DFT results

RPBE predicts that a neutral Pd vacancy (next to 2 Pd, 2 Pt and 6 Si) in PtPd2NiSi4 (Pm) (32-atom simulation cell, with respect to the elemental phases) (remark: doubtful: it includes the strain energy of another functional's geometry) has a formation energy E_f of 1.9 eV. PW91 predicts that the (010) surface of Al3As2Sb (Imm2) (6.3 Å film) (remark: doubtful: it includes the strain energy of another functional's geometry) has a surface energy σ of 0.7 J/m2. MACE-MPA-0 (machine-learned potential) predicts that a (110)-oriented NbNO surface (I41md) (film thickness 9.7 Å) has a surface energy σ of 1.2 J/m2. MACE-MPA-0 (machine-learned potential) predicts that a neutral Se vacancy (next to 2 Bi and 1 Sb) in a sheet of BiSbSe2Te (20-atom cell, from the pure elements) has a formation energy E_f of 1.4 eV. DFT (PBEsol) gives P on the C site in ordered Sn0.75Si0.25C (P-43m) (1 out of 16) an a of 4.912 Å, an average distance from the dopant site to its 4 nearest neighbors of 2.413 Å and a relative variation of the volume per atom of 3.369 %. DFT (PBE) predicts that substitutional Sb in Se (P3121) (-0.8% (0001) epitaxial strain, dopant fraction 1/27) (remark: doubtful) has a substitution energy of 0.0 eV. DFT (PBE) gives a (10-11)-oriented Si-XII surface (10.5 Å layer with hydrogen surface passivation) an excess energy per unit surface area vs. the bulk and free H2 molecules of 0.110 J/m2. DFT (PBEsol) gives Sc on the Zr site in ZrMo2 (I41/amd) (biaxial ε∥ = -0.8% on (001), 25% Sc) a density of states within about 0.4 eV of the Fermi energy of 0.694 states/eV per atom.